Simulation summary

| Compound | Space group | Case | Method | Remark | Result |
|---|---|---|---|---|---|
| Ga$_{3}$NAs$_{2}$ | I$\bar{4}$m2 | (100) slab, 7.6 Å thick film | DFT-PBE | - | work function 4.61 eV |
| RuCoGeSi | - | (100) film, about 14 Å thick (on the ordered crystal's own axes) | DFT-PBE | - | magnetic moment 0.08 μB/atom |
| VHfSe$_{4}$ | P2$_{1}$/c | - | DFT-PBE | - | magnetic moment 0.18 μB/atom |
| MoWS$_{3}$Se | P3m1 | - | hybrid DFT (HSE06) | doubtful: the step to a band edge, which was taken from another method's bands, may not hold here | calculated widest gap near the Fermi level 1.284 eV; calculated gap between filled and empty levels 1.284 eV |
| ordered Ta$_{0.5}$Nb$_{0.5}$P | Pmm2 | Hf$_{Ta}$ center (site 3 of 4), 12.5% Hf-doped | DFT-PBE | - | lattice constant a 3.342 Å; lattice constant b 3.357 Å; lattice constant c 22.93 Å; mean distance from the doped site to its 6 nearest neighbours 2.581 Å; change in volume per atom 0.812 % |
| GeSb$_{2}$Se$_{4}$ | R3m | - | rev-vdW-DF2 | - | calculated smallest direct gap 0.316 eV |
| PdNi3Ge2Si2 | Pm | - | PET-OMat-S (machine-learned potential) | - | bulk modulus 138 GPa |
| ordered GaSb$_{0.5}$As$_{0.5}$ | P4mm | two-dimensional crystal, thickness of 2 layers | PBEsol+D3 | doubtful | density of states within about 0.2 eV of the Fermi level 0.176 states/eV per atom |
| AlB2-type YB$_{2}$ | - | V$_{Y}^{×}$ center, 24 atoms/cell | DFT-PBEsol | - | density of states within about 0.4 eV of the Fermi level 0.323 states/eV per atom |
| Zn$_{3}$O$_{2}$S | Imm2 | (100) slab, 7.0 Å thick film | DFT-PBE | - | surface energy 0.50 J/m2 |
| VNbAs$_{4}$ | Cm | (010) slab, 8.4 Å thick film | PET-OMat-S (machine-learned potential) | - | surface energy 1.37 J/m2 |
| AlNbTiC | P$\bar{3}$m1 | Mo$_{Ti}$ center, substitution level 1/8 | vdW-DF2 | doubtful: it includes the strain energy of another functional's geometry | substitution energy 0.82 eV |
| ordered GeSe$_{0.75}$Te$_{0.25}$ | - | Al$_{Ge}$ center (next to 2 Se and 1 Te) in a sheet, substitution level 1/16 | DFT-PBEsol | - | mean distance from the doped site to its 3 nearest neighbours 2.646 Å; change in area per atom -1.052 % |
| Na2PS3 | C2/m | (110) surface, 5.6 Å film | DFT (LDA) | - | ionization potential 4.84 eV |
| ordered Zr$_{0.25}$Ti$_{0.75}$Si$_{2}$ | Amm2 | V$_{Ti}^{×}$ center (site 1 of 2), 36 atoms per supercell, pure elements as reference | PET-OMat-S (machine-learned potential) | - | formation energy 3.18 eV |
| ordered Ga$_{0.5}$Al$_{0.5}$Sb | Cm | - | DFT-PBEsol | doubtful | mean Fermi velocity 9.482 10⁵ m/s |
| MoSe$_{2}$ | - | substitutional vanadium on the Mo site in a sheet, 25% V-doped | PW91 | doubtful: the moment doesn't fit the electron count, so bands are partly filled on this k-mesh | net spin moment of the cell 0.520 μB; largest spin moment on one atom 0.246 μB |
| WAsBr | Pm | two-dimensional crystal, thickness of 2 layers | rev-vdW-DF2 | - | calculated band gap 0.00 eV |
| AsPTe$_{3}$ | C2/m | - | PET-OMAD-S+D3(BJ) (machine-learned potential) | - | volume 24.5 Å³/atom |
| Sn$_{2}$HfGeO$_{8}$ | P2/m | - | DFT-PBE | - | volume 12.0 Å³/atom |
| ordered InSe$_{0.5}$S$_{0.5}$ | P$\bar{3}$m1 | two-dimensional crystal, thickness of 2 layers | rSCAN | - | ionization potential 6.27 eV |
| monoclinic Cu$_{2}$GeS$_{3}$ | - | (010) slab, 5.6 Å thick film | DFT (r2SCAN) | - | electron affinity 5.26 eV |
| Be2YNbSi2 | P-3m1 | (11-20) surface, 3.7 Å film | DFT (r2SCAN) | - | work function 4.07 eV |
| ordered In$_{0.2}$Al$_{0.8}$Sb | Cm | V$_{Al}^{×}$ center (site 2 of 4), 30 atoms per supercell, pure elements as reference | MACE-MPA-0 (machine-learned potential) | - | formation energy 1.72 eV |
| AlGaNAs | P3m1 | Al$_{Ga}^{×}$ center, 36 atoms/cell | DFT (r2SCAN) | - | mean outward shift of the defect site's first shell of neighbours -0.079 Å; largest shift of a host atom 0.081 Å |
| B32 TlNa | - | (001) slab, 17.3 Å thick film | DFT-PBE | - | surface energy 0.35 J/m2 |
| Zn$_{4}$HgSe$_{4}$Te | Imm2 | (100) slab, 6.3 Å thick film | AM05 | - | electron affinity 3.91 eV |
| SnNbS$_{2}$Se$_{2}$ | Pm | two-dimensional crystal, 1L nanosheet | rev-vdW-DF2 | doubtful | work function 5.54 eV |
| GaAlSe3 | Cc | (010) surface, 10.3 Å film | DFT-PBE | - | surface energy 0.34 J/m2 |
| omega-Ti | - | V$_{Ti}^{×}$ center (14-fold site), 36 atoms/cell | DFT (r2SCAN) | - | density of states within about 0.4 eV of the Fermi level 1.049 states/eV per atom |
| Ni$_{4}$Pd$_{4}$PtFe$_{3}$ | Pm | Ag$_{Pd}$ center (next to 4 Fe, 2 Ni, 4 Pd and 2 Pt), 12.5% Ag-doped | DFT-PBE | - | density of states within about 0.4 eV of the Fermi level 0.924 states/eV per atom; spin polarisation near the Fermi level -59.18 %; net spin moment of the cell 27.11 μB; largest spin moment on one atom 3.162 μB |
| CuAl5S8 | F-43m | neutral S-on-Al antisite (6-fold site), 28-atom cell, from the pure elements | PBE+D3 | doubtful: it includes the strain energy of another functional's geometry | formation energy 4.76 eV |